zinc-blende indium phosphide (space group F-43m, no. 216), vacant In site next to a S dopant on a P site / r²SCAN (remark: S_P–v_In can rearrange into a lower defect) / ε(-/0) − Ev: 0.22 eV / ε(2-/-) − Ev: 0.47 eV
PZT 50/50 (space group R3m, no. 160), As dopant on a Ti site / r2SCAN with HSE06 band edges / ε(-/+) − Ev: 2.61 eV / Ec − ε(-/+): 1.28 eV